DFT results

Crystal & Symmetry & Case & Method & Remark & Result \\
\hline
NaGdTiGeO$_6$ & P2$_1$, #4 & - & r2SCAN+U & - & volume per atom 10.8 Å³/atom \\
K$_2$MgCrF$_6$ & P4/mmm, #123 & bands: r2scan & DFT (r2SCAN) & - & bandwidth W of the frontier d states 4.00 eV; dominant hopping parameter t for the frontier d bands 0.299 eV; energy spread of the frontier d-orbital levels 2.31 eV \\
Na$_5$Fe$_3$O$_8$ & P4$_3$2$_1$2, #96 & - & r2SCAN+U & the magnetic order is undecided & maximum atomic magnetic moment μ$_{max}$ 3.84 μB; ferromagnetic stabilization energy relative to the lowest competing magnetic order -6.7 meV per magnetic atom \\
Rb$_3$BiF$_6$ & R$\bar{3}$, #148 & - & DFT (r2SCAN) & - & volume per atom 23.7 Å³/atom \\
La2Ti3Si2O13 & P1 & - & DFT (r2SCAN) & - & volume per atom 11.9 Å³/atom \\
BiGeTaO$_6$ & P$\bar{1}$, #2 & - & r2SCAN+rVV10 & - & volume per atom 12.9 Å³/atom \\
Cs$_2$TlBiBr$_6$ & C2/m, #12 & - & DFT (r2SCAN) & - & net magnetic moment μ 0.00 Bohr magnetons per atom \\
Li$_5$Mn$_3$Sb$_4$ & I$\bar{4}$2m, #121 & - & DFT (r2SCAN) & - & density 4.19 g/cm3; E$_{hull}$ (compound itself excluded from the hull) 43 meV atom⁻¹; cohesion energy 2.81 eV per atom; density of states at the Fermi level 0.20 per eV per atom \\
NaCuFe$_2$O$_4$ & P$\bar{3}$m1, #164 & - & r2SCAN+U & - & volume per atom 11.0 Å³/atom \\
CuFeF6 & P2/c & - & r2SCAN+U & - & net magnetic moment μ 0.00 Bohr magnetons per atom \\
Cs$_2$CdI$_4$ & I$\bar{4}$2m, #121 & - & r2SCAN+rVV10 & - & K$_0$ 9 GPa; shear modulus 6 GPa; modulus of elasticity 15 GPa \\
CsFeSbBr$_6$ & P$\bar{1}$, #2 & - & r2SCAN+rVV10 & - & volume per atom 34.0 Å³/atom \\
Hf$_2$MoIn & Fm$\bar{3}$m, #225 & - & DFT (r2SCAN) & - & volume per atom 19.7 Å³/atom \\
ordered RhIn$_{0.5}$Al$_{0.5}$ & Fm$\bar{3}$m, #225 & - & DFT (r2SCAN) & - & density 9.67 g/cm3; cohesion energy 4.97 eV per atom; density of states at the Fermi level 0.40 per eV per atom \\
Pd$_3$Tl$_2$Se$_2$ & R$\bar{3}$m, #166 & - & DFT (r2SCAN) & - & net magnetic moment μ 0.00 Bohr magnetons per atom \\
Hf$_2$SnO$_6$ & Cmmm, #65 & - & DFT (r2SCAN) & - & volume per atom 12.4 Å³/atom \\
Y$_3$Co & Pnma, #62 & - & DFT (PBE) & - & volume per atom 26.0 Å³/atom \\
Mn$_3$Fe$_2$Ti$_3$O$_{12}$ & P1, #1 & - & r2SCAN+U & - & density 4.75 g/cm3 \\
Rh2HfIn & Fm-3m & - & DFT (r2SCAN) & the magnetic order is undecided & maximum atomic magnetic moment μ$_{max}$ 0.23 μB; volume magnetization μ$_{0M}$ 0.08 T; modulus of the electron spin polarization P(E$_F$) 5 %; ferromagnetic stabilization energy relative to the lowest competing magnetic order 3 meV per magnetic atom \\
La₂YMn₃P₃O₃ & Pmmn, orthorhombic & - & DFT (r2SCAN) & - & volume per atom 17.6 Å³/atom \\
MgBeMnO4 & Pnma & - & r2SCAN+U & - & density 3.95 g/cm3 \\
Ta3Mo2N2 & I4/mmm & - & DFT (r2SCAN) & - & ΔH$_f$ -0.77 eV per atom \\
LuAgTe$_2$ & P$\bar{3}$m1, #164 & - & DFT (r2SCAN) & - & high-frequency dielectric constant ε$_∞$ (r2SCAN) 11.19 \\
KVMoO$_6$ & P$\bar{1}$, #2 & - & r2SCAN+rVV10 & - & bulk modulus B 38 GPa \\
Si$_5$Te$_8$I$_2$Br$_2$ & P1, #1 & - & r2SCAN+D4 & - & volume per atom 36.9 Å³/atom \\
PbBi2S4 & R-3m & - & hybrid DFT (HSE06) & - & computed energy band gap 1.34 eV \\
Tl$_3$BrF$_2$ & Cmcm, #63 & - & HSEsol & - & volume per atom 28.6 Å³/atom \\
La$_2$Co$_{17}$ & R$\bar{3}$m, #166 & - & DFT (r2SCAN) & - & density 8.49 g/cm3; E$_{hull}$ (compound itself excluded from the hull) 29 meV atom⁻¹; cohesion energy 4.63 eV per atom; density of states at the Fermi level 0.95 per eV per atom \\
Ti$_3$CrC$_4$ & Pm$\bar{3}$m, #221 & - & DFT (r2SCAN) & - & ΔH$_f$ -0.66 eV per atom \\
Hf$_2$ReRu$_3$Si$_2$ & Pn$\bar{3}$m, #224 & - & DFT (PBE) & - & density 12.49 g/cm3; cohesion energy 6.82 eV per atom; density of states at the Fermi level 0.56 per eV per atom \\
AuSbTe & C2/c & - & r2SCAN+rVV10 & - & shear modulus 25 GPa; modulus of elasticity 62 GPa \\
LiYBr$_2$ & P6$_3$/mmc, #194 & - & DFT (r2SCAN) & - & ΔH$_f$ -1.44 eV per atom \\